Within the study of adsorption in HSE06 (starting from r2SCAN's structures), CuAlGe2P4 (100) [I-4] (slab: large) (remark: at this coverage) is found to have an adsorption energy of H by HSE06 of 0.25 eV. Within the study of adsorption in HSE06 (starting from r2SCAN's structures), rock salt TbP (100) is found to have an adsorption energy of H by HSE06 of 0.62 eV, an adsorption energy of CO by HSE06 of -0.40 eV and an adsorption energy of H less that of CO by HSE06 of 1.02 eV. Ti3C2N (010) [Immm] was studied in the study of adsorption in HSE06 (starting from r2SCAN's structures), where its adsorption energy of H by HSE06 equals -0.30 eV, its adsorption energy of Cl by HSE06 equals -1.59 eV and its adsorption energy of H less that of Cl by HSE06 equals 1.29 eV. Rb3VSe3S (011) [Pnma] (slab: large) was studied in the study of adsorption in HSE06 (starting from r2SCAN+rVV10's structures), where its adsorption energy of H by HSE06 equals 0.08 eV. Within the study of adsorption in HSE06 (starting from r2SCAN's structures), Ni2Ge (001) [P4/nmm] is found to have an adsorption energy of H by HSE06 of 0.31 eV, an adsorption energy of CO by HSE06 of -1.44 eV and an adsorption energy of H less that of CO by HSE06 of 1.74 eV.